Simulation summary

amorphous oxide of Ga and Zn in the atomic ratio 1:1, O atom (bonded to 1 Ga and 2 Zn; 2.90 Å from the defect) at an O vacancy holding one H (charge -1; as H on metal; the missing O was bonded to 2 Ga and 1 Zn; nearest metals Zn at 1.7 Å, Ga at 1.7 Å, Ga at 2.1 Å, Zn at 3.4 Å and Ga at 3.5 Å) / r2SCAN meta-GGA (remark: such values missed their lab check; a learned potential made the glass; metals trap two of the electrons) / NQCC C_Q for ¹⁷O: 4.91 MHz / asymmetry parameter η of the electric field gradient tensor: 0.41
gas-phase dissociation Sb(OH)(OiPr)2 → Sb(OH)(OiPr) + OiPr / B2GP-PLYP-D3(BJ)//ωB97X-D3(BJ) (remark: not checked against measurements) / ΔE_diss(0 K): 3.44 eV
amorphous In-Zn oxide (In:Zn = 1:3), O atom (bonded to 1 In and 3 Zn; 3.37 Å from the defect) at an O vacancy (charge +2; the missing O was bonded to 2 In and 1 Zn; nearest metals In at 2.4 Å, In at 2.4 Å, Zn at 2.7 Å, Zn at 3.0 Å and Zn at 3.4 Å) / r2SCAN meta-GGA (remark: not checked against measurements; a learned potential made the glass; without the cell's charged background, about 0.2 eV higher per unit of positive charge; with the core hole its sign may differ) / initial-state ΔBE(O 1s) vs. the O mean in the defect-free film: 0.04 eV / initial-state contribution to the O 1s binding energy shift, referenced to the same atom with no defect present: -0.02 eV
Cl-covered buckled-dimer Si0.5Ge0.5(100)-p(2×2) (8.2 Cl per nm², starting from the bare surface), removal of one surface atom as GeCl4(g), lateral cell area of 1.23 nm² / r²SCAN+rVV10 (remark: not checked against measurements; a rebuilt layer, which a real surface needn't reach; an upper bound; one random arrangement of the alloy) / removal energy of the most easily removed site found, with surface species providing any ligands: 5.20 eV
rutile GeO2, pair made of a germanium monovacancy and hydrogen in an interstitial position, charge -3, Cs symmetry, local vibrational mode: the 2nd highest of 2, a bend or wag of H across its bond to O / r2SCAN meta-GGA / H→D isotope shift of the defect's harmonic vibrational frequency: -280.2 cm⁻¹ / H/D wavenumber ratio in the harmonic approximation on deuteration of the defect: 1.298 / ¹⁶O → ¹⁸O isotope shift of the harmonic frequency for an O atom 0.99 Å from the defect H atom: -7.2 cm⁻¹
HfO2/SiO2 on strained Si0.5Ge0.5(001) lattice-matched in plane to Si, Si atom (bonded to 2 Si at 2.40 to 2.44 Å and 1 Ge at 2.46 Å; 0.0 Å from the defect's centre; 0.2 Å into the Si0.5Ge0.5 from the Si0.5Ge0.5/SiO2 interface at the channel's upper face) at a Si dangling bond (backed by two Si and one Ge) (charge -1; 0.2 Å into the Si0.5Ge0.5 from the Si0.5Ge0.5/SiO2 interface at the channel's upper face) in a stack / HSE06 hybrid DFT (remark: one small model of the interface; the alloy is an ordered stand-in) / ground-state IAO charge of Si: -0.27 e
gaseous Pd(OH)(hfac), name: (hexafluoroacetylacetonato)(hydroxo)palladium / B2GP-PLYP-D3(BJ)//ωB97X-D3(BJ) (remark: not checked against measurements) / vertical ionization energy: 9.71 eV / adiabatic ionization energy: 9.46 eV / vertical electron affinity: 2.38 eV / electron affinity (adiabatic): 2.87 eV
SnF4 surface with (001) orientation, reaction Sn* + 4 F* + 4 CH3OH(g) → Sn vacancy + Sn(OCH3)4(g) + 4 HF(g) at a top Sn atom (originally bonded to 6 F), lateral cell area of 1.65 nm² / r²SCAN+rVV10 (remark: this method missed its lab check on which materials etch) / energy of the overall reaction per atom removed: 5.82 eV
amorphous phase of GeSe, reaction Ge-Se + H2O → Ge-OH + H-Se of one molecule with one Ge-Se bond, minimum encountered when sampling such bonds / PBE0-D3(BJ) on r²SCAN+rVV10 geometries (remark: the same calculation in r2SCAN+rVV10 missed its lab check on reaction energies; a learned potential made the glass) / product-state energy with the free molecule plus empty glass as the zero of energy (negative = more stable): 0.01 eV
vacuum-separated ZrO2 (111) slab containing 6 cation planes and constructed from the non-centrosymmetric orthorhombic structure (space group Pca2_1), polar axis c, 1 OH⁻ on the positive face and 1 H⁺ on the negative face, with 2 Y for Zr and 1 O vacancy per 46 Å² cell, dopants in the middle layers / r²SCAN on r²SCAN+rVV10 geometries (remark: not checked against measurements; sensitive to the arrangement of H; its sign can depend on which middle layer the dopants took) / change in E_vac(positive polar face) − E_vac(negative polar face) due to doping: 0.59 eV
reaction Ni(EtCp)* → Ni* + (EtCp)* on Al-terminated NiAl(100) / harmonic transition-state theory on optB88-vdW//rev-vdW-DF2 (remark: the same calculation in rev-vdW-DF2 missed its lab check on barriers) / log10 kf(200 °C) in s⁻¹: 0.3 / log10 kf(300 °C) in s⁻¹: 2.4 / log10 kf(400 °C) in s⁻¹: 3.8 / log10 of the site-normalized backward rate constant in s⁻¹ at unit coverages, 300 °C: 0.9
monoclinic HfO2, pair made of yttrium substituting for hafnium and zirconium substituting for hafnium, charge +1, spin 1, about C1 symmetry, nucleus: O with 3 Hf at 2.06 to 2.16 Å, 2.6 Å from the atom with the most spin / r²SCAN on HSE06 geometries (remark: in a test radical the isotropic part was over 25% off the all-electron value) / isotropic part of the ¹⁷O hyperfine tensor: -10.7 MHz / ¹⁷O anisotropic HFCC A_aniso (A∥ = A_iso + 2A_aniso): -9.55 MHz
gaseous PH2Cl, name: chlorophosphine / binary-encounter-Bethe (BEB) theory on Hartree-Fock orbitals with an ωB97M-V threshold (remark: this method missed its lab check) / peak value of the total electron ionisation cross-section Q_ion: 7.41 Å²
Ga2O3 (amorphous), O atom (neighbours Ga at 1.80 Å (which has 4 O), Ga at 1.83 Å (4 O); 2.9 Å from the defect) at an O vacancy holding two H (charge 0; as two H on metals; the missing O was bonded to 3 Ga; nearest metals Ga at 1.7 Å, Ga at 2.1 Å, Ga at 2.9 Å, Ga at 3.2 Å and Ga at 3.5 Å) / r2SCAN meta-GGA (remark: such values missed their lab check; a learned potential made the glass) / NQCC C_Q for ¹⁷O: 5.47 MHz / asymmetry parameter η of the electric field gradient tensor: 0.77
beta-Si3N4 (P63/m), C on N's site, 2c (on the threefold axis) N site, charge +1, C relaxed off the site, no free-carrier scattering, 1e20 defects/cm³ / HSE06 (partly with r²SCAN force constants) + T-matrix and Boltzmann transport (remark: the same calculation in r2SCAN missed its lab check on dopants that give free carriers; the defect's scattering is probably a little low; this method makes the pure crystal's conductivity far too high) / average inverse relaxation time for phonon-defect scattering at 2 THz (force-constant change ΔK only): 0.28 ns⁻¹ / average inverse relaxation time for phonon-defect scattering at 3 THz (force-constant change ΔK only): 3.0 ns⁻¹ / average inverse relaxation time for phonon-defect scattering at 4 THz (force-constant change ΔK only): 4.3 ns⁻¹ / average inverse relaxation time for phonon-defect scattering at 6 THz (force-constant change ΔK only): 50 ns⁻¹ / average inverse relaxation time for phonon-defect scattering at 8 THz (force-constant change ΔK only): 80 ns⁻¹ / average inverse relaxation time for phonon-defect scattering at 12 THz (force-constant change ΔK only): 96 ns⁻¹
F on O's site in amorphous In-Ga oxide (In:Ga = 3:1), mean over 4 sites with 2 In + 1 Ga around the defect's anion, Fermi level at the conduction band minimum, against ½F2 and ½O2 / HSE06 hybrid DFT (remark: a learned potential made the glass; not checked against measurements; some sites trap no further electrons) / defect formation energy, q = +1: -1.09 eV
excess In atom in non-crystalline Cu50Ta50, initial guess: largest voids, structure relaxed, mean across sites / PBEsol on r²SCAN geometries (remark: not checked against measurements; a learned potential made the glass) / incorporation energy with respect to bulk In: 0.89 eV / solution energy at the saddle point of the lowest-barrier hop, relative to bulk In: 1.98 eV
an extra Co atom in amorphous Al3O3N, mean over cells' lowest sites / PBEsol on r²SCAN geometries (remark: not checked against measurements; a learned potential made the glass; inside a band) / acceptor level (-/0) above Ev: 3.46 eV
substitutional Al on the Sc site at the Al3Sc(111)/Ru(0001) coincidence interface, antisite coverage of one per 0.87 nm², surface unit cells matched 3:13, relative rotation 16.1°, 2.7% and 2.7% strain on Ru / r2SCAN meta-GGA (remark: this method missed its lab check; an idealized interface, with no sites tried inside the Ru; the conductor would break within itself first) / Rice–Wang work-of-separation change per antisite atom with the antisite on the Ru fracture surface, negative if embrittling: 0.62 eV / change in the work of separation per area (antisite atom on the Ru fracture surface): 0.11 J/m²
gaseous In(O2CH)2, name: bis(formato)indium / binary-encounter-Bethe (BEB) theory on G0W0 levels//ωB97X-D3(BJ) (remark: this method missed its lab check) / peak value of the total electron ionisation cross-section Q_ion: 14.3 Å²
bare RuAl(110), ordered monolayer of the sulfonic acid C6H6O3S (R-SO3H → RSO3* + ½ H2, R = phenyl), 3.19 molecules per nm², 2 per cell / BEEF-vdW on rev-vdW-DF2 geometries (remark: not checked against measurements; r2SCAN+rVV10's magnetism here may be an artefact; a ring has leant over, and binds through its carbons) / grafting energy per molecule from the vapour onto the ungrafted surface (favourable when negative): -1.19 eV
a-SiO2 with OH coverage of 4.1 nm⁻², C atom (in C2H8NSi; bonded to 2 H, N and C) of the adsorbed product of the step O-SiH2(NEt2)* → O-SiH2(NHEt)* + CH2=CH2 (earlier: SiH2(NEt2)2 binds at O-H and loses NEt2 as HNEt2), coverage 0.69 × 10¹⁴ cm⁻² / HSE06 ΔSCF on r²SCAN+rVV10 geometries (remark: its lab check passed, but had no case like this; one small patch, and a learned potential made the glass; the surface is metastable, as it has a lower form; the product may have lower forms) / binding energy Eb of the carbon 1s level with respect to the vacuum level of the surface without adsorbates (calibrated to one measured line): 291.57 eV
cubic InP (F-43m), interstitial hydrogen at the 30° Shockley partial with an phosphorus core, Burgers vector 1/6⟨112⟩, line along ⟨110⟩, glide plane (111), core structure: glide set, with its core atoms paired along the line, one defect per 16.7 Å of line / HSE06 on r²SCAN geometries (remark: the same calculation in r2SCAN missed its lab check in Si; includes the potential of a charged line, which depends on the cell) / defect–dislocation binding energy at midgap EF, q = -1 at the core and q = +1 in the bulk, positive for attraction: 0.68 eV / defect–dislocation interaction energy at defect charge q = +1, with attraction counted as positive: 0.28 eV / defect–dislocation interaction energy at defect charge q = -1, with attraction counted as positive: 1.98 eV
reaction NbCl5(C2H4)(g) → NbCl5(g) + C2H4(g) / B2GP-PLYP-D3(BJ)//ωB97X-D3(BJ) (remark: not checked against measurements) / ΔE_diss(0 K): 0.30 eV
NiSi2 (Fm-3m), Ru migration by the vacancy mechanism, on Ni's site, paired with a vacancy of Ni / PBEsol on r²SCAN geometries (remark: not checked against measurements; an upper bound; activation energies built on it missed their lab check) / barrier to long-range 3D migration: 4.00 eV / highest saddle-point energy for solute jumps, relative to the most stable solute–vacancy pair: 4.00 eV
wurtzite BeO, rhenium substituting for beryllium / r2SCAN meta-GGA (remark: this charge state isn't settled) / dNN(Re–O) at q = -2: 1.98 Å / off-center displacement of Re (charge state -2): 0.30 Å
TiSi (Pnma), free-standing 1.95 nm thick (100) film, 24 atomic layers, both faces Ti-terminated and cut 0.86 Å above the next Si layer, 300 K, current along [010] / PBEsol on rescaled r²SCAN geometries (remark: not checked against measurements; very sensitive to the Fermi level) / ballistic conductance per width G/W at -0.2 eV relative to the Fermi level: 7.46 G₀/nm / ballistic conductance per width G/W at -0.1 eV relative to the Fermi level: 5.98 G₀/nm / ballistic conductance per width G/W at +0.1 eV relative to the Fermi level: 6.04 G₀/nm / ballistic conductance per width G/W at +0.2 eV relative to the Fermi level: 5.27 G₀/nm
Si(111), with one OH on each top Si atom, recoil ejection of Si from the surface, kick along the outward normal to the Si atom, which has 4 Si-Si bonds to the surface and lies 2.92 Å below the highest atom, 1.15 nm² cell at 0 K, one trajectory after a recoil of 13.62 eV / r²SCAN molecular dynamics / restoring force on Si at 52.84 fs: 2.12 eV/Å / restoring force on Si at 64.84 fs: 1.59 eV/Å / restoring force on Si at 79.84 fs: 1.09 eV/Å / restoring force on Si at 97.84 fs: 0.59 eV/Å / restoring force on Si at 120.34 fs: 0.23 eV/Å
breaking of the Si-O bond in Si(OH)3-OH with HF2⁻ as the aqueous etching species, 4 additional explicit waters, etchant concentration 1 mol/L, associative mechanism, alternative to the lowest-energy path located / PBE0-D3(BJ)/SMD//B3LYP-D4 (remark: this method missed its lab check) / overall free-energy barrier ΔG‡ (25 °C, largest climb from the reactants or any earlier minimum): 58.5 kJ mol⁻¹
Cu–CH3N(CH3)CH2C(CH3)O bond scission in Cu(CH3N(CH3)CH2C(CH3)O)* on the Al/Cu-terminated (101) surface of θ-CuAl2, giving Cu* + CH3N(CH3)CH2C(CH3)O* / harmonic transition-state theory on rev-vdW-DF2 (remark: this method missed its lab check on barriers; the saddle has no imaginary mode on a rigid slab; the barrier may be too low, as DFT didn't follow the whole path; an earlier saddle may be higher) / log10 kf(200 °C) in s⁻¹: 7.3 / log10 kf(300 °C) in s⁻¹: 8.2 / log10 kf(400 °C) in s⁻¹: 8.9 / log10 of the site-normalized backward rate constant in s⁻¹ at unit coverages, 300 °C: 6.1
reaction Co(acac)2* → Co(acac)* + acac* on Si-terminated CoSi2(111) precovered with 8.1 H per nm², 1.49 nm² cell, acac: acetylacetonate / harmonic transition-state theory on RPBE//rev-vdW-DF2 (remark: the layer has a lower arrangement that the search missed; DFT didn't follow the whole path; may be too fast, as any rise to the separated fragments isn't counted; the reactant is unbound in this method, so this means little) / log10 kf(200 °C) in s⁻¹: 9.6 / log10 kf(300 °C) in s⁻¹: 10.4 / log10 kf(400 °C) in s⁻¹: 11.0
insertion reaction W(CH3)6 + SiF2 → W(SiF2CH3)(CH3)5 in the gas phase / PBE0-D3(BJ)//ωB97X-D3(BJ) (ωB97X-V for some structures) (remark: the same calculation in ωB97M-V missed its lab check on activation energies) / activation enthalpy ΔH‡ at 298 K for the singlet pathway from isolated reactants: -6.4 kJ mol⁻¹